Calculated properties

Calculations on CuFeS2 (space group No. 2) with r2SCAN meta-GGA yield a largest atomic moment of 3.25 μB, a magnetisation of 0.00 T and a lead of parallel spins over the best other order of -349.9 meV per magnetic atom. In experiments on CuFeS2 (I-42d), the ordered moment is 3.85 μB (for Fe).
With r2SCAN meta-GGA, we obtain for C2TaW (space group No. 194) a density of 15.11 g/cm³, a cohesive energy of 8.03 eV/atom and a states at Fermi level of 0.445 per eV per atom.
With HSE06 hybrid DFT, we obtain for LiNiPrSn (space group No. 216) (remark: 4f levels left out) a calculated band gap of 0.60 eV.
Calculations on H6O2Si2 (space group No. 4) with HSE06 hybrid DFT yield a calculated least direct gap of 7.05 eV.
Calculations on AsPdY (space group No. 189) with DFT (PBE) yield a density of 7.66 g/cm³, an energy above competing phases of 9 meV/atom, a cohesive energy of 4.82 eV/atom and a states at Fermi level of 0.12 per eV per atom.
With HSE06 hybrid DFT, we obtain for MgPoSiTe4 (space group No. 82) a calculated band gap of 1.81 eV.
With DFT (PBE), we obtain for BiReO4 (space group Cmcm) a shear modulus of 63.7 GPa and a Young's modulus of 165 GPa.
With r2SCAN meta-GGA, we obtain for MoMn3B4 (space group Pmn21) a volume of 9.1 Å³/atom.
With r2SCAN meta-GGA, we obtain for Mn2P2Y (space group No. 139) a volume of 16.1 Å³/atom.
With HSE06 hybrid DFT, we obtain for LaMgNaO6W (space group No. 12) a calculated least direct gap of 4.75 eV, a density of 6.46 g/cm³ and an energy above competing phases of -7 meV/atom.
With r²SCAN+U, we obtain for Ba4Co4O11 (space group R-3m) a volume of 14.1 Å³/atom.
With r²SCAN+U, we obtain for Ag2O4V (space group No. 12) a density of 5.95 g/cm³ and an energy above competing phases of 31 meV/atom.